Computed values

We ran RPBE//rev-vdW-DF2 on an adlayer of Cp on Al/Rh-terminated RhAl(110) (1.01 nm² cell) (remark: not checked against measurements; at best metastable in rev-vdW-DF2; a forced packing, past saturation; lies above a mixture of thinner and denser layers in rev-vdW-DF2) and found that its mean formation energy per adsorbate (4.9 per nm², against CH4(g) and H2(g)) is 7.86 eV.